DFT results

We ran LDA on r2SCAN+rVV10 geometries on w-BeO with a 180° domain wall on (11$\bar{2}$0) (armchair IDB, -4% biaxial strain in the c-plane) (remark: not checked against measurements) and found that its wall energy is 347.3 mJ/m² and its energy barrier for domain-wall motion by one step, per unit area is 411.8 mJ/m².

We ran r2SCAN + Boltzmann transport with a constant relaxation time on hexagonal BPt$_{2}$Y (P6$_{2}$22, no. 180) (r2SCAN-relaxed structure) (remark: this method missed its lab check on Hall coefficients for a constant mean free path; the mean Hall coefficient's sign depends on the scattering that is assumed) and found that its weak-field ordinary Hall coefficient at 295 K with the magnetic field along the a axis is -32.2 ×10⁻¹⁰ m³/C, its R$_{H}$ (ordinary, B → 0, B ∥ c, T = 295 K, negative if electron-like) is -40.4 ×10⁻¹⁰ m³/C and its ordinary ⟨R$_{H}$⟩ (295 K, B → 0, orientation average) is -35.0 ×10⁻¹⁰ m³/C.

We ran PBEsol at r2SCAN's lattice on interstitial H next to interstitial N in monoclinic HfO2 (P21/c) (charge +2, C1 symmetry, local vibrational mode: the 3rd highest of 4, a bend or wag of H across its bond to N) (remark: the structure may be metastable in r2SCAN) and found that its mode frequency (harmonic) is 1261 cm⁻¹.

We ran r2SCAN+rVV10 on wurtzite GaN with 25% Ca and 25% Ge on the cation sublattice (zero pressure, one Ga$_{24}$Ca$_{12}$Ge$_{12}$N$_{48}$ SQS) (remark: not checked against measurements) and found that its unit-cell parameter a is 3.322 Å and its c lattice parameter is 5.277 Å.

We ran r2SCAN-D4//PBE0-D3(BJ) on the gas-phase reaction Sn(iPr)(NMe2)3 + H2O → Sn(NMe2)3(OH) + C3H8 (remark: not checked against measurements; the barrier from the reactants' complex may be much higher) and found that its ΔH^‡ at 298 K for one step, referenced to isolated reactants is 114.8 kJ mol⁻¹.

When an In atom (neighbours O at 2.06, 2.09, 2.11, 2.13 and 2.16 Å; nearest metal In at 3.20 Å; 2.17 Å from the defect) at an O vacancy (charge +1; the missing O was bonded to 2 In, 1 Ga and 1 Zn; nearest metals Ga at 1.6 Å, In at 2.2 Å, In at 2.3 Å, Zn at 2.6 Å and Ga at 3.2 Å) in amorphous indium gallium zinc oxide with an atomic ratio of In:Ga:Zn = 3:1:1 is calculated with HSE06 on r2SCAN geometries (remark: not checked against measurements; a learned potential made the glass; the structure isn't a minimum in HSE06; it may ionize in a larger cell; this method's Ga and In couplings were 30 to 70% too small in two measured radicals; the isotropic part lacks core polarization; this form is never the stable one in HSE06), the isotropic hyperfine interaction with the indium-115 nucleus is 107 MHz, the principal hyperfine parameter A$_{ii}$ of ¹¹⁵In (smallest in magnitude) is 101 MHz, the principal value of A(¹¹⁵In) with the second-largest magnitude is 103 MHz and the ¹¹⁵In A-tensor principal value (largest by absolute value) is 117 MHz.

We ran PBE0-D3(BJ)//ωB97X-D3(BJ) on the gas-phase dissociative ionization e⁻ + TiCl2(OH)2 → TiCl(OH)2⁺ + Cl + 2 e⁻ (remark: not checked against measurements) and found that its minimum energy thermochemically required for the reaction at 0 K is 11.96 eV.

We ran r2SCAN+rVV10 on SiH$_{3}$Cl on an amorphous SiO$_{2}$ film surface with [OH] = 4.1 nm⁻² (molecularly adsorbed at 0.69 per nm²) (remark: one small patch, and a learned potential made the glass; the surface is metastable, as it has a lower form) and found that its sum of the net atomic Bader charges over the adsorbate is 0.01 e and its adsorption-induced change in vacuum level, ΔE$_{vac}$ is -0.01 eV.